First-principles data

formula & space group & method & total magnetic moment per atom [Bohr magnetons per atom] \\
\hline
NaAgCuF$_4$ & Pc & MS2 & 0.1 \\